* CH3CH2CH3* on Al/Ir-terminated IrAl(110): rev-vdW-DF2 zero-point energy change on adsorption (ΔZPE) -0.02 eV, total net Bader charge summed over the adsorbate atoms 0.00 e, adsorption-induced work function shift Δφ for a surface area of 1.02 nm² per adsorbate -0.38 eV, highest-frequency harmonic mode of the adsorbate 2994 cm-1
* the gas-phase oxidative addition RuCl2(CO)2 + Si2H6 → Ru(SiH3)2Cl2(CO)2: transition-state theory with Eckart tunneling on ωB97M-V//ωB97X-D3(BJ) (remark: this method missed its lab check on rates; needs a change of spin, so may be far slower; may be far slower at low pressure; a path in another spin may be far faster) log₁₀ k∞ at 100 °C (triplet PES, k∞ in cm³ molec⁻¹ s⁻¹) -21.3, log₁₀ k∞ at 200 °C (triplet PES, k∞ in cm³ molec⁻¹ s⁻¹) -19.7, log₁₀ k∞ at 300 °C (triplet PES, k∞ in cm³ molec⁻¹ s⁻¹) -18.7, log₁₀ k∞ at 400 °C (triplet PES, k∞ in cm³ molec⁻¹ s⁻¹) -18.0
* one Sn atom on free-standing monolayer h-BN with a single N vacancy: r2SCAN+rVV10 (remark: this method missed its lab check) maximum binding energy over all sites, relative to the free atom (positive = bound) 2.82 eV, saddle-point energy for passing through, measured from the free-atom limit 2.54 eV, energy of the Sn atom at its global minimum site, bulk Sn as reference 0.57 eV, transition-state energy for passing through the sheet, relative to bulk Sn 5.93 eV, most favourable site energy, adatom on the perfect sheet taken as zero -2.27 eV, energy of the penetration transition state referenced to the adatom on the pristine sheet 3.10 eV
* clean W(110), reaction HfI4 → HfI4* (between the inhibitors) at a full inhibitor layer of (dimethylamino)trimethylsilane (bound by SiMe3(NMe2) → SiC5H14N* + ½ H2; 2.0 per nm²), A = 1.48 nm², P = 10 Pa: transition-state theory on optB88-vdW//r2SCAN+rVV10 (remark: not checked against measurements; from a constrained structure, not a true saddle; other bonds change too; the inhibitors move aside, over an unknown barrier; the top may be a constrained point on the way into the layer; with estimated vibrations) base-10 logarithm of the per-site net rate in s⁻¹ at 150 °C, assuming no competing reactions 3.4, base-10 logarithm of the per-site net rate in s⁻¹ at 250 °C, assuming no competing reactions 2.7, base-10 logarithm of the per-site net rate in s⁻¹ at 350 °C, assuming no competing reactions 2.1